Calculated properties

When an H atom (neighbours In at 1.80 Å (which has 4 O), In at 2.30 Å (5 O); nearest O at 2.65 and 2.77 Å) at an O vacancy holding one H (charge 0; as H on metal; the missing O was bonded to 3 In; nearest metals In at 2.0 Å, In at 2.2 Å, In at 2.3 Å, Zn at 3.1 Å and In at 3.1 Å) in InGaZnO4 in the amorphous state is calculated with DFT-r2SCAN (remark: not checked against measurements; a learned potential made the glass; the structure isn't a minimum in HSE06; it may ionize in a larger cell; this form is never the stable one in HSE06), the isotropic hyperfine constant A_iso of ¹H is 78.4 MHz, the smallest-magnitude eigenvalue of the ¹H hyperfine matrix is 75.7 MHz, the ¹H A-tensor principal value (middle by absolute value) is 76.1 MHz and the ¹H hyperfine interaction along the principal axis of strongest coupling is 83.2 MHz.